Calculated properties

With DFT-HSE06, we obtain for N on O's site near the interface of SiO2 on Si3N4 (0.3 Å into the amorphous SiO2 from interface 2, at a site bonded to 2 Si) (remark: one site in one model; one charge is only metastable; this method missed its lab check) a thermodynamic charge-state transition energy (+1/0) measured from the valence band top of amorphous Si3N4 of -1.12 eV, an E_c − E(+1/0), amorphous Si3N4 of 5.56 eV, a thermodynamic charge-state transition energy (+1/0) measured from the valence band top of amorphous SiO2 of 1.21 eV and an E_c − E(+1/0), amorphous SiO2 of 6.26 eV.